Calculated properties

AlZn2Hf in P4/mmm, tetragonal by GGA-PBEsol → calculated E_g 0.00 eV
Zr3O2 in Amm2 by GGA-PBEsol → calculated E_g 0.00 eV
rock-salt titanium nitride in Fm-3m, cubic by r²SCAN → calculated E_g 0.00 eV; vs experimental value: band gap 0 eV (rock-salt (B1), a metal, no gap)
Zn2Al2SnAs4Se in I-4m2 by HSE → calculated E_g 0.81 eV
Cr3FeTb4O12 in P2/m, monoclinic by HSE (remark: 4f levels left out) → calculated E_g 2.91 eV
CuAlS2 in P-42c by r²SCAN → calculated E_g 2.07 eV; vs experimental value: CuAlS2 (I-42d): band gap 3.6 eV (direct)
WNdN3 in Pna2_1, orthorhombic by HSE (remark: 4f levels left out) → calculated E_g 1.79 eV
LaInS2 in R-3m by DD-RSH-CAM with spin-orbit coupling → calculated E_g 2.08 eV
BiS in Fm-3m by GGA-PBEsol → calculated E_g 0.00 eV
BiLaTe3 in R3m, rhombohedral by HSE → calculated E_g 1.28 eV
Y3TbO6 in Ia-3, cubic by HSE (remark: 4f levels left out) → calculated E_g 5.61 eV
HgAsP in C222_1, orthorhombic by HSE → calculated E_g 0.87 eV